DFT results

| formula | symmetry | theory | result |
|---|---|---|---|
| PtLaTe | C2/m | r²SCAN+rVV10 | imaginary part of the interband dielectric function at 3 eV 14; imaginary part of the interband dielectric function at 5 eV 9.5 |
| Al2Ga3Zn | P-1 | r²SCAN | imaginary part of the interband dielectric function at 0.5 eV 153; imaginary part of the interband dielectric function at 0.75 eV 120; imaginary part of the interband dielectric function at 1 eV 70; imaginary part of the interband dielectric function at 1.25 eV 45; imaginary part of the interband dielectric function at 1.5 eV 35; imaginary part of the interband dielectric function at 2 eV 34 |
| Y3SbTe2 | Immm | r²SCAN+rVV10 | imaginary part of the interband dielectric function at 3 eV 6.3; imaginary part of the interband dielectric function at 5 eV 9.6 |
| SrCu6Sb4 | P-6 | r²SCAN | imaginary part of the interband dielectric function at 0.5 eV 131; imaginary part of the interband dielectric function at 0.75 eV 73; imaginary part of the interband dielectric function at 1 eV 40; imaginary part of the interband dielectric function at 1.25 eV 27; imaginary part of the interband dielectric function at 1.5 eV 22; imaginary part of the interband dielectric function at 2 eV 19 |